Calculated properties

Q: What does r2SCAN with HSE06's shift give for amorphous As15Te24Se61?
A: The calculated Tauc gap is 1.205 eV.

Task: estimate the r2SCAN with HSE06's shift result for amorphous Ge7Te55Se38.
Answer: calculated Tauc gap 0.881 eV and refractive index at 1550 nm 3.649

Q: What does r2SCAN+U with HSE06's shift give for amorphous (Al2O3)0.81(La2O3)0.095(BaO)0.095 (remark: a learned potential made the glass)?
A: The calculated Tauc gap is 5.841 eV and the refractive index at 633 nm is 1.717.

Q: What does r2SCAN with HSE06's shift give for amorphous As11Te30Se48S11?
A: The calculated Tauc gap is 1.252 eV and the refractive index at 1550 nm is 2.964.